Calculated properties

PBEsol + Landauer transport run on symmetric Σ9 (221)[11̄0] tilt boundary with Co-for-Al substitution in RuAl (CsCl prototype), number of solute atoms per unit GB area = 3.75 nm⁻² (remark: the same calculation in r2SCAN missed its lab check on pure metals' clean boundaries; what a magnetic solute adds depends strongly on the functional; may not be converged) finished: specific resistance of one spin channel alone (spin up) = 2.24 fΩ m², specific resistance of one spin channel alone (spin down) = 2.44 fΩ m²
PBEsol + Landauer transport run on cobalt at a coherent Σ3 (111)[11̄0] twin boundary in face-centered cubic rhodium, on Rh sites, solute coverage 3.2 atoms/nm² (remark: the same calculation in r2SCAN missed its lab check on pure metals' clean boundaries; what a magnetic solute adds depends strongly on the functional; may not be converged) finished: specific resistance of one spin channel alone (spin up) = 0.389 fΩ m², specific resistance of one spin channel alone (spin down) = 0.272 fΩ m²
LDA + Landauer transport run on Mn substituting for Co at the Σ3 (112)[1-10] symmetric tilt grain boundary in fluorite CoSi2, 0.96 solute atoms per nm² (remark: the same calculation in r2SCAN missed its lab check on pure metals' clean boundaries; what a magnetic solute adds depends strongly on the functional; may not be converged) finished: specific resistance of one spin channel alone (spin up) = 3.51 fΩ m², specific resistance of one spin channel alone (spin down) = 3.39 fΩ m²
LDA + Landauer transport run on Mn-for-Ni substitution at the Σ7 [1̄11] (321) symmetrical tilt GB of NiAl (CsCl prototype), number of solute atoms per unit GB area = 1.09 nm⁻² (remark: the same calculation in r2SCAN missed its lab check on pure metals' clean boundaries; what a magnetic solute adds depends strongly on the functional; may not be converged) finished: specific resistance of one spin channel alone (spin up) = 1.39 fΩ m², specific resistance of one spin channel alone (spin down) = 1.75 fΩ m²